Computed values

When electrons in the conduction band of HgZn2Se3 (space group Cc) is calculated with r2SCAN + spin-orbit coupling, the Seebeck coefficient (1e+18 cm⁻³ doping, 600 K) is -275 μV/K and the Seebeck coefficient (1e+19 cm⁻³ doping, 600 K) is -114 μV/K.
We ran r2SCAN + spin-orbit coupling on electrons in Sr2PtTeO6 (space group C2/m) and found that its Seebeck coefficient (1e+18 cm⁻³ doping, 600 K) is -758 μV/K, its Seebeck coefficient (1e+19 cm⁻³ doping, 600 K) is -560 μV/K, its Seebeck coefficient (1e+20 cm⁻³ doping, 600 K) is -362 μV/K and its Seebeck coefficient (1e+21 cm⁻³ doping, 600 K) is -169 μV/K.
When holes in monoclinic cesium hydrogen sulfate is calculated with HSE06 + spin-orbit coupling (remark: The holes are so heavy that they may hop rather than move in bands, which the calculation assumes), the Seebeck coefficient (1e+18 cm⁻³ doping, 600 K) is 841 μV/K, the Seebeck coefficient (1e+19 cm⁻³ doping, 600 K) is 643 μV/K, the Seebeck coefficient (1e+20 cm⁻³ doping, 600 K) is 444 μV/K and the Seebeck coefficient (1e+21 cm⁻³ doping, 600 K) is 245 μV/K.
When holes in MgCdZn2Se4 (space group I-42m) is calculated with r2SCAN + spin-orbit coupling, the Seebeck coefficient (1e+18 cm⁻³ doping, 600 K) is 635 μV/K, the Seebeck coefficient (1e+19 cm⁻³ doping, 600 K) is 438 μV/K, the Seebeck coefficient (1e+20 cm⁻³ doping, 600 K) is 249 μV/K and the Seebeck coefficient (1e+21 cm⁻³ doping, 600 K) is 104 μV/K.
We ran r2SCAN + spin-orbit coupling on electrons in CuScHfS4 (space group Imma) (remark: The undoped crystal's own electrons and holes change the coefficient by 10 μV/K or more up to 10¹⁸ per cm³ at 300 K, up to 10¹⁹ at 600 K and up to 10¹⁹ at 900 K, and the second set's often at heavier doping and lower temperature too. Those values hang on the gap, and on giving electrons and holes the same relaxation time. r2SCAN usually makes a gap too narrow. HSE06 gives these bands a gap of 0.89 eV) and found that its Seebeck coefficient (1e+18 cm⁻³ doping, 600 K) is -78 μV/K, its Seebeck coefficient (1e+19 cm⁻³ doping, 600 K) is -165 μV/K and its Seebeck coefficient (1e+20 cm⁻³ doping, 600 K) is -88 μV/K.
We ran HSE06 + spin-orbit coupling on electrons in Ba2GeO2S2 (space group P21/m) and found that its Seebeck coefficient (1e+18 cm⁻³ doping, 600 K) is -534 μV/K, its Seebeck coefficient (1e+19 cm⁻³ doping, 600 K) is -338 μV/K, its Seebeck coefficient (1e+20 cm⁻³ doping, 600 K) is -158 μV/K and its Seebeck coefficient (1e+21 cm⁻³ doping, 600 K) is -62 μV/K.
When electrons in the conduction band of cristobalite-like germanium diselenide (space group I-42d) is calculated with r2SCAN + spin-orbit coupling, the Seebeck coefficient (1e+18 cm⁻³ doping, 600 K) is -594 μV/K, the Seebeck coefficient (1e+19 cm⁻³ doping, 600 K) is -397 μV/K, the Seebeck coefficient (1e+20 cm⁻³ doping, 600 K) is -208 μV/K and the Seebeck coefficient (1e+21 cm⁻³ doping, 600 K) is -86 μV/K.
We ran r2SCAN + spin-orbit coupling on holes in BiTa2O6F (space group Imma) and found that its Seebeck coefficient (1e+18 cm⁻³ doping, 600 K) is 825 μV/K, its Seebeck coefficient (1e+19 cm⁻³ doping, 600 K) is 626 μV/K, its Seebeck coefficient (1e+20 cm⁻³ doping, 600 K) is 428 μV/K and its Seebeck coefficient (1e+21 cm⁻³ doping, 600 K) is 230 μV/K.